First-principles data

crystal	symmetry	measured	functional	remark	result
V2TiS7	P-1, #2	-	HSE06+D3	the magnetic order is undecided	net magnetization 0.10 μ_B/atom
α-Al2O3	R-3c	bulk modulus = 257 GPa (corundum, isothermal)	r2SCAN, Reuss's bound at 300 K	-	bulk modulus (Reuss bound) at room temperature calculated with r²SCAN 246.8 GPa
Bi2Ti2Ba	I4/mmm, #139	-	r2SCAN meta-GGA	-	max. atomic moment 1.44 μB; magnetization 0.00 T; absolute DOS spin polarization at E_F 0.00 %; energy gain of the FM state over the most stable alternative spin configuration -29 meV per magnetic atom
La3Au5Si2	P21/c	-	r2SCAN meta-GGA	-	ΔH_f -0.85 eV/atom
B14Se5(001)	Cm, #8	-	r2SCAN+rVV10	may be polar	specific surface energy 0.84 J/m²
Pb2SbBr	R-3m, #166	-	HSEsol	-	crystal density 7.90 g/cc; E_hull (compound itself excluded from the hull) -7 meV per atom
MoLaO3	Pnma, #62	-	HSE06 hybrid DFT	-	calculated VBM–CBM gap 2.56 eV
CuLaBaF7	P-1, #2	-	r2SCAN meta-GGA	-	crystal density 5.37 g/cc; E_coh 5.21 eV/atom
RuIn2O6	P-31m, #162	-	r2SCAN meta-GGA	-	ΔH_f -1.26 eV/atom
RuTiS3	P-31c, #163	-	r2SCAN+rVV10	-	calculated VBM–CBM gap 0.42 eV
ReK2Cl2F4	I4/mmm, #139	-	r2SCAN meta-GGA	-	calculated VBM–CBM gap 1.99 eV
Mn4W2TaB4	I4/mmm, #139	-	r2SCAN meta-GGA	-	ΔH_f -0.31 eV/atom